Calculated properties

compound  space group  method  result
Ga2S3  C2/m  r2SCAN+rVV10 shifted to the HSE06 gap  refractive index along the b axis at 589 nm 2.38; index of refraction at 589 nm for light polarized 28° from the c-axis 2.45; RI at 589 nm (vibration direction 21° from a) 2.46
K2Cu(SeO4)2·6H2O  P21/c  r2SCAN shifted to the HSE06 gap  RI at 589 nm (vibration direction 25° from a) 1.51; refractive index along the b axis at 589 nm 1.51; index of refraction at 589 nm for light polarized 12° from the c-axis 1.52
ZnInAlSe4  I-4  r2SCAN+rVV10 shifted to the HSE06 gap  n_o(589 nm) 2.73; n_c(589 nm) 2.67
Sr3Pa2MgP6  C2/m  r2SCAN+rVV10 shifted to the HSE06 gap  refractive index n for 589 nm light polarised almost normal to the a–b plane 3.77; refractive index along the b axis at 589 nm 4.25; RI at 589 nm (vibration direction 6° from a) 4.25
CsFe4HC13O13  Cc  r2SCAN+rVV10 shifted to the HSE06 gap  n_c(589 nm) 2.01; refractive index along the b axis at 589 nm 2.06; n_a(589 nm) 2.22
KHoBeF6  P21/m  r2SCAN shifted to the HSE06 gap  RI at 589 nm (vibration direction 55° from a) 1.44; index of refraction at 589 nm for light polarized 32° from the c-axis 1.45; refractive index along the b axis at 589 nm 1.46
Sr2Ca2Mn3TiO12  Pm  r2SCAN+U shifted to the HSE06 gap  n_a(589 nm) 2.75; refractive index along the b axis at 589 nm 2.82; n_c(589 nm) 2.84
LiSr2LaTe4  P2/m  r2SCAN+rVV10 shifted to the HSE06 gap  RI at 589 nm (vibration direction 49° from a) 2.78; refractive index along the b axis at 589 nm 2.81; index of refraction at 589 nm for light polarized 30° from the c-axis 2.87